At the r²SCAN+rVV10 level, La<sub>6</sub>GeSb<sub>2</sub>S<sub>3</sub> [C2/m, #12] shows an interband ε2 (3 eV) of 7.8 and an interband ε2 (5 eV) of 7.1. According to r2SCAN, Sr<sub>2</sub>PdAl<sub>2</sub> [C2/c, #15] has an interband ε2 (3 eV) of 7.9 and an interband ε2 (5 eV) of 3.5. According to r2SCAN, CaLaGaAl [F-43m, #216] has an interband ε2 (0.5 eV) of 8.0, an interband ε2 (0.75 eV) of 14, an interband ε2 (1 eV) of 17, an interband ε2 (1.25 eV) of 19, an interband ε2 (1.5 eV) of 26 and an interband ε2 (2 eV) of 33. According to r2SCAN, Ni<sub>5</sub>InSi [P4/mmm, #123] has an interband ε2 (3 eV) of 9.6 and an interband ε2 (5 eV) of 6.3. At the r2SCAN level, Sc<sub>2</sub>Mg<sub>3</sub>Ni<sub>2</sub> [Cmmm, #65] shows an interband ε2 (0.5 eV) of 57, an interband ε2 (0.75 eV) of 44, an interband ε2 (1 eV) of 48, an interband ε2 (1.25 eV) of 39, an interband ε2 (1.5 eV) of 26 and an interband ε2 (2 eV) of 21. According to r2SCAN, LaNiPtGa<sub>2</sub> [P4/nmm, #129] has an interband ε2 (0.5 eV) of 90, an interband ε2 (0.75 eV) of 68, an interband ε2 (1 eV) of 37, an interband ε2 (1.25 eV) of 27, an interband ε2 (1.5 eV) of 19 and an interband ε2 (2 eV) of 17. According to r2SCAN, TaPt<sub>4</sub>Zn<sub>3</sub> [P4/mmm, #123] has an interband ε2 (3 eV) of 13 and an interband ε2 (5 eV) of 8.1. At the r2SCAN level, Ni<sub>5</sub>AuGa<sub>4</sub> [P4/mmm, #123] shows an interband ε2 (0.5 eV) of 32, an interband ε2 (0.75 eV) of 17, an interband ε2 (1 eV) of 20, an interband ε2 (1.25 eV) of 24, an interband ε2 (1.5 eV) of 15 and an interband ε2 (2 eV) of 10. According to r2SCAN, rock-salt TmAs [Fm-3m] has an interband ε2 (3 eV) of 9.4 and an interband ε2 (5 eV) of 10. At the r2SCAN level, Au<sub>6</sub>AlGe [I4/mmm, #139] shows an interband ε2 (3 eV) of 13 and an interband ε2 (5 eV) of 5.6. According to r2SCAN, CrRh4Pt4 [I4/mmm] has an interband ε2 (3 eV) of 18 and an interband ε2 (5 eV) of 4.6. According to r2SCAN, Sc<sub>2</sub>Pd<sub>2</sub>Ag [P4/mbm, #127] has an interband ε2 (3 eV) of 11 and an interband ε2 (5 eV) of 8.2. According to r2SCAN, CaCu<sub>2</sub>Zn<sub>5</sub> [Immm, #71] has an interband ε2 (0.5 eV) of 126, an interband ε2 (0.75 eV) of 69, an interband ε2 (1 eV) of 48, an interband ε2 (1.25 eV) of 31, an interband ε2 (1.5 eV) of 19 and an interband ε2 (2 eV) of 9.9. According to r2SCAN, LiSn2SeS3 [R-3m] has an interband ε2 (0.5 eV) of 3.0, an interband ε2 (0.75 eV) of 2.5, an interband ε2 (1 eV) of 0.78, an interband ε2 (1.25 eV) of 0.15, an interband ε2 (1.5 eV) of 0.00 and an interband ε2 (2 eV) of 0.18. According to r²SCAN+rVV10, scandium monoselenide [Cmcm, #63] has an interband ε2 (0.5 eV) of 6.1, an interband ε2 (0.75 eV) of 6.5, an interband ε2 (1 eV) of 21, an interband ε2 (1.25 eV) of 20, an interband ε2 (1.5 eV) of 11 and an interband ε2 (2 eV) of 4.0. According to r2SCAN, V<sub>4</sub>Mo<sub>3</sub>Pt [P4/mmm, #123] has an interband ε2 (0.5 eV) of 104, an interband ε2 (0.75 eV) of 128, an interband ε2 (1 eV) of 80, an interband ε2 (1.25 eV) of 50, an interband ε2 (1.5 eV) of 43 and an interband ε2 (2 eV) of 29. At the r2SCAN level, Pt3AuSn6 [R-3m] shows an interband ε2 (0.5 eV) of 45, an interband ε2 (0.75 eV) of 51, an interband ε2 (1 eV) of 44, an interband ε2 (1.25 eV) of 37, an interband ε2 (1.5 eV) of 30 and an interband ε2 (2 eV) of 23. According to r2SCAN, ZrPtSn [P6<sub>3</sub>mc, #186] has an interband ε2 (0.5 eV) of 0.22, an interband ε2 (0.75 eV) of 3.6, an interband ε2 (1 eV) of 22, an interband ε2 (1.25 eV) of 23, an interband ε2 (1.5 eV) of 17 and an interband ε2 (2 eV) of 23. According to r²SCAN+rVV10, LaAtBr [Cmcm, #63] has an interband ε2 (0.5 eV) of 0.20, an interband ε2 (0.75 eV) of 2.3, an interband ε2 (1 eV) of 4.7, an interband ε2 (1.25 eV) of 7.1, an interband ε2 (1.5 eV) of 2.9 and an interband ε2 (2 eV) of 2.1. At the r2SCAN level, Sc<sub>2</sub>Pd [Fd-3m, #227] shows an interband ε2 (3 eV) of 10 and an interband ε2 (5 eV) of 6.5. At the r2SCAN level, Zr<sub>6</sub>NiTe<sub>2</sub> [P-62m, #189] shows an interband ε2 (0.5 eV) of 48, an interband ε2 (0.75 eV) of 43, an interband ε2 (1 eV) of 36, an interband ε2 (1.25 eV) of 37, an interband ε2 (1.5 eV) of 27 and an interband ε2 (2 eV) of 21. According to r2SCAN, Sc<sub>4</sub>GePSe<sub>2</sub> [P2/m, #10] has an interband ε2 (0.5 eV) of 2.9, an interband ε2 (0.75 eV) of 2.5, an interband ε2 (1 eV) of 3.9, an interband ε2 (1.25 eV) of 7.6, an interband ε2 (1.5 eV) of 9.3 and an interband ε2 (2 eV) of 12. At the r2SCAN level, MgCu2Zn2 [R-3m] shows an interband ε2 (3 eV) of 16 and an interband ε2 (5 eV) of 4.2. At the r2SCAN level, V<sub>2</sub>WRh<sub>5</sub> [Pbam, #55] shows an interband ε2 (0.5 eV) of 105, an interband ε2 (0.75 eV) of 110, an interband ε2 (1 eV) of 92, an interband ε2 (1.25 eV) of 72, an interband ε2 (1.5 eV) of 55 and an interband ε2 (2 eV) of 41. At the r2SCAN level, Rh5Pt4 [I4/mmm] shows an interband ε2 (0.5 eV) of 161, an interband ε2 (0.75 eV) of 86, an interband ε2 (1 eV) of 61, an interband ε2 (1.25 eV) of 49, an interband ε2 (1.5 eV) of 39 and an interband ε2 (2 eV) of 28. At the r2SCAN level, Zr<sub>3</sub>Cu<sub>2</sub>Zn [Fd-3m, #227] shows an interband ε2 (3 eV) of 12 and an interband ε2 (5 eV) of 6.8. According to r²SCAN+rVV10, Ra<sub>3</sub>Mg<sub>2</sub>As<sub>4</sub> [C2/m, #12] has an interband ε2 (3 eV) of 9.7 and an interband ε2 (5 eV) of 8.6. At the r2SCAN level, Sc<sub>2</sub>TiAl<sub>9</sub> [P4/mmm, #123] shows an interband ε2 (3 eV) of 20 and an interband ε2 (5 eV) of 13. According to r2SCAN, WMnIr<sub>6</sub> [P4/mmm, #123] has an interband ε2 (3 eV) of 31 and an interband ε2 (5 eV) of 9.7. At the r2SCAN level, Ba<sub>3</sub>PdPt [C2/m, #12] shows an interband ε2 (3 eV) of 6.6 and an interband ε2 (5 eV) of 4.0. At the r2SCAN level, SrZn<sub>3</sub>Ga<sub>2</sub> [C2/m, #12] shows an interband ε2 (0.5 eV) of 64, an interband ε2 (0.75 eV) of 33, an interband ε2 (1 eV) of 38, an interband ε2 (1.25 eV) of 31, an interband ε2 (1.5 eV) of 28 and an interband ε2 (2 eV) of 24. According to r2SCAN, Ti4Co3Rh [R-3m] has an interband ε2 (0.5 eV) of 48, an interband ε2 (0.75 eV) of 29, an interband ε2 (1 eV) of 21, an interband ε2 (1.25 eV) of 17, an interband ε2 (1.5 eV) of 16 and an interband ε2 (2 eV) of 19.